At the ωB97M-V/SMD//B3LYP-D4 level, the second transition state in the aqueous cleavage of the Si-O bond of SiF3-OGa(OH)2(H2O) (a cluster model of a silicate of Ga) by HF with H3O⁺ (3 further explicit waters, etchant at 1 mol/L, its parts already together, associative path; at this point: 2 H transfers) shows a Si-O Wiberg bond order (bond to the leaving group) of 0.71, an intrinsic atomic orbital charge on the central Si of 2.04 e and an intrinsic atomic orbital charge on the leaving O of -0.94 e.

According to ωB97M-V/SMD//B3LYP-D4, the third saddle point along the reaction coordinate for Si–O cleavage by HF2⁻ in water (SiO2 modeled as a SiF3-OSiH3 cluster) (1 further explicit water, etchant at 1 mol/L, associative path; at this point: Si-O breaks and 2 H transfers) has a Si-O Wiberg bond order (bond to the leaving group) of 0.07, an intrinsic atomic orbital charge on the central Si of 2.04 e and an intrinsic atomic orbital charge on the leaving O of -0.89 e.

According to ωB97M-V/SMD//B3LYP-D4, the second intermediate in the aqueous cleavage of the Si-O bond of SiF-O at a corner of the prism Si6O9, on the edge between its two triangles, whose other corners bear H (a cluster model of SiO2) by F⁻ (3 further explicit waters, etchant at 1 mol/L, associative path; at this point: adduct) has a Si-O Wiberg bond order (bond to the leaving group) of 0.57, an intrinsic atomic orbital charge on the central Si of 1.89 e and an intrinsic atomic orbital charge on the leaving O of -1.01 e.

According to ωB97M-V/SMD//B3LYP-D4, the reaction intermediate for Si–O bond cleavage by HF2⁻ in the SiO2 cluster model Si(OH)3-OSiH3 in aqueous solution (6 further explicit waters, etchant at 1 mol/L, associative path; at this point: adduct) has a Si-O Wiberg bond order (bond to the leaving group) of 0.53, an intrinsic atomic orbital charge on the central Si of 1.90 e, an intrinsic atomic orbital charge on the leaving O of -1.03 e and a Si-F Wiberg bond order (new bond) of 0.48.

At the ωB97M-V/SMD//B3LYP-D4 level, the second intermediate in the aqueous cleavage of the Si-O bond of Si(OSiH3)(OH)F-OSiH3 (a cluster model of SiO2) by HF with H3PO4 (3 further explicit waters, etchant at 1 mol/L, its parts already together, associative path; at this point: adduct) shows a Si-O Wiberg bond order (bond to the leaving group) of 0.39, an intrinsic atomic orbital charge on the central Si of 1.98 e and an intrinsic atomic orbital charge on the leaving O of -0.85 e.

At the ωB97M-V/SMD//B3LYP-D4 level, the first transition state in the aqueous cleavage of the Si-O bond of Si(OH)2-O in the ring Si(OH)2O(SiH2O)4 (a cluster model of SiO2) by HF with H3PO4 (3 further explicit waters, etchant at 1 mol/L, its parts already together, associative path; at this point: Si-F forms and H transfer) shows a Si-O Wiberg bond order (bond to the leaving group) of 0.68, an intrinsic atomic orbital charge on the central Si of 1.91 e, an intrinsic atomic orbital charge on the leaving O of -1.00 e and a Si-F Wiberg bond order (forming bond) of 0.25.

According to ωB97M-V/SMD//B3LYP-D4, transition state 3 for the F⁻-mediated scission of the Si–O bond in Si(OH)F2–OSiH3 (model cluster for SiO2) in water (4 further explicit waters, etchant at 1 mol/L, associative path; at this point: 2 H transfers) has a Si-O Wiberg bond order (bond to the leaving group) of 0.50, an intrinsic atomic orbital charge on the central Si of 1.92 e and an intrinsic atomic orbital charge on the leaving O of -1.00 e.

At the ωB97M-V/SMD//B3LYP-D4 level, the first intermediate in the aqueous cleavage of the Si-O bond of SiF3-OSi(CH3)3 (a cluster model of a silylated oxide or low-k film) by water (3 further explicit waters, in pure water, associative path; at this point: adduct) shows a Si-O Wiberg bond order (bond to the leaving group) of 0.71.

At the ωB97M-V/SMD//B3LYP-D4 level, the third transition state in the aqueous cleavage of the Si-O bond of Si(OH)3-OB(OH)2 (a cluster model of borosilicate glass) by two HF (3 further explicit waters, etchant at 1 mol/L, its parts already together, associative path; at this point: Si-O breaks) shows a Si-O Wiberg bond order (bond to the leaving group) of 0.21, an intrinsic atomic orbital charge on the central Si of 1.96 e and an intrinsic atomic orbital charge on the leaving O of -0.71 e.

At the ωB97M-V/SMD//B3LYP-D4 level, the first transition state in the aqueous cleavage of the Si-O bond of Si(CH3)(OH)2-OSi(OH)3 (a cluster model of a low-k organosilicate) by HF with H3PO4 (3 further explicit waters, etchant at 1 mol/L, its parts already together, associative path; at this point: Si-F forms and H transfer) shows a Si-O Wiberg bond order (bond to the leaving group) of 0.63, an intrinsic atomic orbital charge on the central Si of 1.81 e, an intrinsic atomic orbital charge on the leaving O of -1.03 e and a Si-F Wiberg bond order (forming bond) of 0.24.

According to ωB97M-V/SMD//B3LYP-D4, the intermediate in the aqueous cleavage of the Si-O bond of Si(OH)2-O in the ring Si(OH)2O(SiH2O)2 (a cluster model of strained SiO2) by water (helped by NH3) (3 further explicit waters, etchant at 1 mol/L, associative path; at this point: adduct) has a Si-O Wiberg bond order (bond to the leaving group) of 0.65, an intrinsic atomic orbital charge on the central Si of 1.85 e and an intrinsic atomic orbital charge on the leaving O of -1.02 e.

At the ωB97M-V/SMD//B3LYP-D4 level, the first intermediate in the aqueous cleavage of the Si-O bond of SiF3-OAl(OH)2(H2O) (a cluster model of a silicate of Al) by HF with H3O⁺ (3 further explicit waters, etchant at 1 mol/L, its parts already together, associative path; at this point: adduct) shows a Si-O Wiberg bond order (bond to the leaving group) of 0.81, an intrinsic atomic orbital charge on the central Si of 2.02 e and an intrinsic atomic orbital charge on the leaving O of -1.08 e.

According to ωB97M-V/SMD//B3LYP-D4, the intermediate (local minimum) of Si-O bond breaking in SiH2(GeH3)-OH (SiGe cluster model) by HF and H3O⁺ in water (3 further explicit waters, etchant at 1 mol/L, its parts already together, associative path; at this point: adduct) has a Si-O Wiberg bond order (bond to the leaving group) of 0.20, an intrinsic atomic orbital charge on the central Si of 0.94 e, an intrinsic atomic orbital charge on the leaving O of -0.75 e and a Si-F Wiberg bond order (new bond) of 0.52.

At the ωB97M-V/SMD//B3LYP-D4 level, the fifth transition state in the aqueous cleavage of the Si-O bond of SiF3-OSiH3 (a cluster model of SiO2) by H3PO4 (1 further explicit water, etchant at 1 mol/L, associative path; at this point: Si-O breaks) shows a Si-O Wiberg bond order (bond to the leaving group) of 0.16, an intrinsic atomic orbital charge on the central Si of 1.99 e and an intrinsic atomic orbital charge on the leaving O of -0.85 e.

At the ωB97M-V/SMD//B3LYP-D4 level, the intermediate in the aqueous cleavage of the Si-O bond of Si(OSiH3)3-OSiH3 (a cluster model of SiO2) by HO2⁻ (keeping its O-O bond) (3 further explicit waters, etchant at 1 mol/L, associative path; at this point: adduct) shows a Si-O Wiberg bond order (bond to the leaving group) of 0.67, an intrinsic atomic orbital charge on the central Si of 1.84 e and an intrinsic atomic orbital charge on the leaving O of -1.01 e.

At the ωB97M-V/SMD//B3LYP-D4 level, the fourth intermediate in the aqueous cleavage of the Si-O bond of SiF3-OAl(OH)3⁻ (a cluster model of a silicate of Al) by HF with H3O⁺ (3 further explicit waters, etchant at 1 mol/L, its parts already together, associative path; at this point: adduct) shows a Si-O Wiberg bond order (bond to the leaving group) of 0.45, an intrinsic atomic orbital charge on the central Si of 1.97 e and an intrinsic atomic orbital charge on the leaving O of -0.85 e.

According to ωB97M-V/SMD//B3LYP-D4, the third transition state in the aqueous cleavage of the Si-O bond of Si(CH2OH)(OH)2-OSiH3 (a cluster model of a low-k film or a silane's monolayer) by HF (3 further explicit waters, etchant at 1 mol/L, associative path; at this point: Si-O breaks) has a Si-O Wiberg bond order (bond to the leaving group) of 0.25, an intrinsic atomic orbital charge on the central Si of 1.82 e and an intrinsic atomic orbital charge on the leaving O of -0.86 e.

According to ωB97M-V/SMD//B3LYP-D4, the first transition state in the aqueous cleavage of the Si-O bond of SiF-O at a bridgehead of the cage Si(OSiH2O)3SiH (a cluster model of SiO2) by HF with H3O⁺ (3 further explicit waters, etchant at 1 mol/L, its parts already together, associative path; at this point: Si-F forms and H transfer) has a Si-O Wiberg bond order (bond to the leaving group) of 0.70, an intrinsic atomic orbital charge on the central Si of 1.96 e, an intrinsic atomic orbital charge on the leaving O of -1.01 e and a Si-F Wiberg bond order (forming bond) of 0.23.

According to ωB97M-V/SMD//B3LYP-D4, the first intermediate in the cleavage of the Si–O bond of the SiO2 cluster model Si(OH)3-OSi(OH)3 by HF in aqueous solution (4 further explicit waters, etchant at 1 mol/L, associative path; at this point: adduct) has a Si-O Wiberg bond order (bond to the leaving group) of 0.65, an intrinsic atomic orbital charge on the central Si of 1.92 e, an intrinsic atomic orbital charge on the leaving O of -1.03 e and a Si-F Wiberg bond order (new bond) of 0.46.

According to ωB97M-V/SMD//B3LYP-D4, the second transition state in the aqueous cleavage of the Si-O bond of Si(OH)-O at a bridgehead of the cage Si(OSiH2O)3SiH (a cluster model of SiO2) by water (helped by H3PO4) (3 further explicit waters, etchant at 1 mol/L, associative path; at this point: Si-O breaks and H transfer) has a Si-O Wiberg bond order (bond to the leaving group) of 0.40, an intrinsic atomic orbital charge on the central Si of 1.86 e and an intrinsic atomic orbital charge on the leaving O of -0.90 e.

At the ωB97M-V/SMD//B3LYP-D4 level, the second transition state in the aqueous cleavage of the Si-O bond of Si(OSiH3)3-OH (a cluster model of SiO2) by water (helped by ethylenediamine) (3 further explicit waters, etchant at 1 mol/L, associative path; at this point: H transfer) shows a Si-O Wiberg bond order (bond to the leaving group) of 0.71, an intrinsic atomic orbital charge on the central Si of 1.84 e and an intrinsic atomic orbital charge on the leaving O of -0.90 e.

At the ωB97M-V/SMD//B3LYP-D4 level, the first intermediate in the aqueous cleavage of the Si-N bond of Si(NHSiH3)3-NH2 (a cluster model of silicon nitride) by HO2⁻ (keeping its O-O bond) (3 further explicit waters, etchant at 1 mol/L, associative path; at this point: adduct) shows a Si-O Wiberg bond order (new bond) of 0.38.

According to ωB97M-V/SMD//B3LYP-D4, intermediate 2 for water attack cleaving the Si–O bond of Si(OH)3–OSi(OH)3, a cluster model of SiO2, in aqueous solution (6 further explicit waters, in pure water, associative path; at this point: adduct) has a Si-O Wiberg bond order (bond to the leaving group) of 0.51, an intrinsic atomic orbital charge on the central Si of 1.86 e and an intrinsic atomic orbital charge on the leaving O of -1.02 e.

According to ωB97M-V/SMD//B3LYP-D4, the intermediate in the aqueous cleavage of the Si-O bond of SiH3-OH by acid hydrolysis with H3O⁺ (3 further explicit waters, etchant at 1 mol/L, associative path; at this point: adduct) has a Si-O Wiberg bond order (bond to the leaving group) of 0.24, an intrinsic atomic orbital charge on the central Si of 1.00 e and an intrinsic atomic orbital charge on the leaving O of -0.71 e.